First-principles data

Calculations on orthorhombic nickel monoboride in Pnma with SevenNet-0 (machine-learned potential) (remark: without LO-TO splitting) yield a highest Γ-point phonon frequency of 682 cm^-1. Calculations on ScLa2Y in P4/mmm with DFT (PBEsol) (remark: without LO-TO splitting) yield a highest Γ-point phonon frequency of 154 cm^-1. Calculations on monoclinic K2 Li2 O4 Th1 in C2/m with r2SCAN meta-GGA (remark: without LO-TO splitting) yield a highest Γ-point phonon frequency of 570 cm^-1. Calculations on W2Ta2Si7Ge in I4mm with r2SCAN meta-GGA (remark: without LO-TO splitting) yield a highest Γ-point phonon frequency of 410 cm^-1. With WC, we obtain for tetragonal Br2 Cd1 F2 Rb2 in I4/mmm (lattice fixed to that of Rb$_2$CdF$_2$Cl$_2$) (remark: without LO-TO splitting) a highest Γ-point phonon frequency of 329 cm^-1. With r2SCAN meta-GGA, we obtain for tetragonal Au1 Ga6 La1 in P4/mmm (under an applied pressure of 20 GPa) (remark: without LO-TO splitting) a highest Γ-point phonon frequency of 321 cm^-1. Calculations on monoclinic C1 N3 V2 W2 in Pm with PET-MAD-S 1.6 (machine-learned potential) (remark: without LO-TO splitting) yield a highest Γ-point phonon frequency of 671 cm^-1. With HSE06 hybrid DFT, we obtain for Co2SiGe2 in P-3m1 (on the lattice of Co2GaGe2) (remark: without LO-TO splitting) a highest Γ-point phonon frequency of 320 cm^-1. With SevenNet-0 (machine-learned potential), we obtain for hexagonal close-packed aluminium (uniaxial strain ε = +1.6% along [0001]) (remark: without LO-TO splitting) a highest Γ-point phonon frequency of 220 cm^-1. With r2SCAN meta-GGA, we obtain for Mn2Fe4Al3In3 in I4/mmm (remark: without LO-TO splitting) a highest Γ-point phonon frequency of 299 cm^-1. Calculations on cubic Al1 Ge1 Ni1 in F$\bar{4}$3m (uniaxial strain ε = +1.6% along [110]) with HSE06 hybrid DFT (remark: without LO-TO splitting) yield a highest Γ-point phonon frequency of 294 cm^-1. Calculations on ZrPdP in P-62m with DFT (PBEsol) (remark: without LO-TO splitting) yield a highest Γ-point phonon frequency of 344 cm^-1. With DFT (PBEsol), we obtain for tetragonal Ru2 Sc1 Zr1 in P4/mmm (remark: without LO-TO splitting) a highest Γ-point phonon frequency of 311 cm^-1. With PET-OMAD-S (machine-learned potential), we obtain for tetragonal Al2 In1 N1 P2 in I$\bar{4}$m2 (remark: without LO-TO splitting) a highest Γ-point phonon frequency of 483 cm^-1. Calculations on rhombohedral Ca2 La1 O6 Ta1 in R$\bar{3}$ (under an applied pressure of 5 GPa) with DFT (PBEsol) (remark: without LO-TO splitting) yield a highest Γ-point phonon frequency of 781 cm^-1. With PET-OMat-S (machine-learned potential), we obtain for tetragonal ordered FeSn$_{0.5}$Ge$_{0.5}$ in P4/mmm (remark: without LO-TO splitting) a highest Γ-point phonon frequency of 276 cm^-1. Calculations on orthorhombic ordered HgSi$_{0.25}$Ge$_{0.75}$ in Pmm2 with r2SCAN meta-GGA (remark: without LO-TO splitting) yield a highest Γ-point phonon frequency of 377 cm^-1. Calculations on trigonal F6 Fe1 Li1 in P312 (lattice fixed to that of LiRuF$_6$) with GAM (remark: without LO-TO splitting) yield a highest Γ-point phonon frequency of 589 cm^-1. With r2SCAN meta-GGA, we obtain for monoclinic ordered LiInSe$_{1.5}$Te$_{0.5}$ in C2 (lattice fixed to that of Li$_2$Ga$_2$Se$_3$Te) (remark: without LO-TO splitting) a highest Γ-point phonon frequency of 418 cm^-1. With HSE06 hybrid DFT, we obtain for Cs2SnCl2I2 in I4/mmm (-0.8% biaxial strain in the (100) plane) (remark: without LO-TO splitting) a highest Γ-point phonon frequency of 112 cm^-1. Calculations on tetragonal Ag1 As1 Ba2 O6 in I4/m with SevenNet-l3i5 (machine-learned potential) (remark: doubtful: it relaxed to a cell whose proportions differ from the given one's by over 8%; without LO-TO splitting) yield a highest Γ-point phonon frequency of 592 cm^-1. With PET-OMat-S (machine-learned potential), we obtain for hexagonal Ag3 Ni2 Zr1 in P6/mmm (lattice fixed to that of ZrNi$_2$Zn$_3$) (remark: without LO-TO splitting) a highest Γ-point phonon frequency of 424 cm^-1. Calculations on cubic Ba2 In1 O6 Sb1 in Fm$\bar{3}$m with DFT (PBEsol) (remark: without LO-TO splitting) yield a highest Γ-point phonon frequency of 738 cm^-1. With HSE06 hybrid DFT, we obtain for NiCu3Ag2 in P-3m1 (remark: without LO-TO splitting) a highest Γ-point phonon frequency of 253 cm^-1. Calculations on orthorhombic Cu1 Nb1 Pt2 in Pmmm with PET-OMat-S (machine-learned potential) (remark: without LO-TO splitting) yield a highest Γ-point phonon frequency of 212 cm^-1. Calculations on Rb2KTlCl4 in P2/m with r2SCAN meta-GGA (remark: without LO-TO splitting) yield a highest Γ-point phonon frequency of 153 cm^-1. Calculations on monoclinic Ga2 Na2 O2 S1 Se1 in Pm (+1% isotropic strain within the (001) plane) with DFT (PBEsol) (remark: without LO-TO splitting) yield a highest Γ-point phonon frequency of 679 cm^-1. Calculations on RbIrSe2 in R-3m with PET-OMAD-S (machine-learned potential) (remark: without LO-TO splitting) yield a highest Γ-point phonon frequency of 214 cm^-1. Calculations on Y2AlInO6 in Cm (-3% biaxial strain in the (100) plane, other dimensions held) with DFT (PBEsol) (remark: without LO-TO splitting) yield a highest Γ-point phonon frequency of 785 cm^-1. With r2SCAN meta-GGA, we obtain for hexagonal Ag2 Al3 Sc1 in P6/mmm (remark: without LO-TO splitting) a highest Γ-point phonon frequency of 468 cm^-1. Calculations on NaSrCaInBr6 in R3 (on the lattice of NaCaCdInBr6) with DFT (PBEsol) (remark: without LO-TO splitting) yield a highest Γ-point phonon frequency of 211 cm^-1. Calculations on monoclinic Al2 In2 N3 P1 in Cm (uniaxial strain ε = +1.5% along [001]) with DFT (PBEsol) (remark: without LO-TO splitting) yield a highest Γ-point phonon frequency of 667 cm^-1.